First-principles data

Within r2SCAN+rVV10, AlHMe2 adsorbed on bare NiSi(010), in the setting Pnma, whose b is the shortest axis (coverage 0.89 per nm², intact) (remark: partly dissociated, with a bond stretched by over 18%; the thin slab distorts; the surface is metastable, as it has a lower form; at best metastable, as a reacted form is lower in r2SCAN+rVV10) is found to have a shortest bond from adsorbate Al to surface Si of 2.49 Å, a shortest bond from adsorbate H to surface Si of 1.55 Å, a largest change in Al-H bond length on adsorption of 0.320 Å and a largest change in Al-C bond length on adsorption of 0.012 Å.